Calculated properties

Crystal	Case	Method	Remark	Result
interstitial B at the Si-terminated CoSi2(111)/Ta-terminated WC-type TaN(0001) coincidence interface	one solute atom per 0.86 nm², matched at 7:12 surface cells, rotated by 10.9°, TaN strained by -2.2% and -2.2%	DFT (r2SCAN)	not checked against measurements; an idealized interface, with no sites tried inside the TaN	energy of the solute at its most stable segregation site minus that at an interstitial site in bulk CoSi2 -2.63 eV
interstitial B at the coincidence interface of Si-terminated CoSi2(111) with β-Si3N4(0001)	one solute atom per 0.49 nm², matched at 4:1 surface cells, rotated by 0°, Si3N4 strained by -1.2% and -1.2%	DFT (r2SCAN)	not checked against measurements; an idealized interface, with no sites tried inside the Si3N4	energy of the solute at its most stable segregation site minus that at an interstitial site in bulk CoSi2 -1.32 eV
interstitial B at the Σ9 (221)[1-10] symmetric tilt grain boundary in fluorite CoSi2	one solute atom per 1.27 nm²	DFT (PBEsol)	not checked against measurements	energy of the solute at its most stable segregation site minus that at an interstitial site in bulk CoSi2 -1.31 eV
interstitial B at the Si-terminated CoSi2(111)/Ti(0001) coincidence interface	most stable interstitial site, one solute atom per 0.86 nm², matched at 7:12 surface cells, rotated by 10.9°, Ti strained by -2.2% and -2.2%	DFT (r2SCAN)	not checked against measurements; an idealized interface, with no sites tried inside the Ti; the partner has distorted; the host has moments that may be an artifact; the interface was relaxed in a higher electronic state	E_segr vs interstitial solute in bulk CoSi2 (<0 = bound) -3.50 eV
interstitial F at the coincidence interface of Si-terminated CoSi2(111) with bcc Ta(110)	most stable interstitial site, one solute atom per 1.22 nm², matched at 5:8 surface cells, rotated by 24.7°, Ta strained by 0.5% and -1.5%	DFT (r2SCAN)	not checked against measurements; an idealized interface, with no sites tried inside the Ta	E_segr vs interstitial solute in bulk CoSi2 (<0 = bound) -2.36 eV
interstitial B at the coincidence interface of Si-terminated CoSi2(111) with two sheets of graphene	most stable interstitial site, one solute atom per 1.10 nm², matched at 3:7 surface cells, rotated by 10.9°, graphene strained by 0.1% and 0.1%	r2SCAN+rVV10	not checked against measurements; an idealized interface, with no sites tried inside the graphene	E_segr vs interstitial solute in bulk CoSi2 (<0 = bound) -1.86 eV
interfacial boron interstitial in coincidence-matched CoSi2(111)/3C-SiC(111) with Si termination on both slabs	one solute atom per 1.10 nm², matched at 9:13 surface cells, rotated by 13.9°, SiC strained by 1.5% and 1.5%	DFT (PBEsol)	not checked against measurements; an idealized interface, with no sites tried inside the SiC	energy of the solute at its most stable segregation site minus that at an interstitial site in bulk CoSi2 -2.69 eV
interstitial F at the Si-terminated CoSi2(111)/Ru(0001) coincidence interface	one solute atom per 0.86 nm², matched at 7:13 surface cells, rotated by 5.2°, Ru strained by 2% and 2%	DFT (r2SCAN)	not checked against measurements; an idealized interface, with no sites tried inside the Ru	energy of the solute at its most stable segregation site minus that at an interstitial site in bulk CoSi2 -1.16 eV